DFT results

Calculations on a scandium–zirconium defect pair (Sc_Hf–Zr_Hf) in polar orthorhombic HfO2 (Pca2_1, #29) (charge 0, spin 1/2, about C1 symmetry, nucleus: O with 3 Hf at 2.02 to 2.21 Å, 2.59 Å from the atom with the most spin) with PBEsol on HSE06 geometries (remark: the electron may be partly the host's own) yield a ¹⁷O Fermi contact term of -8.79 MHz, a ¹⁷O dipolar hyperfine coupling T (A∥ = a_iso + 2T) of -18.0 MHz, a ¹⁷O quadrupole coupling constant of 1.78 MHz and a Voronoi atomic spin population ρ of 0.115 electrons.